crystal	symmetry	case	theory	result
PtNi3S6 (platinum nickel sulfide)	R3, No. 146	-	DFT (PBEsol)	N(E) within ~0.2 eV of EF 0.543 states/eV per atom
Sn2BiNbO6 (tin bismuth niobium oxide)	R3, No. 146	+3% uniaxial strain along [11-20]	rev-vdW-DF2	harmonic average of the effective mass of holes over crystal directions 0.695 m_0; strain energy Es 4.885 meV atom⁻¹; axial stress under uniaxial loading (tensile positive) 3.034 GPa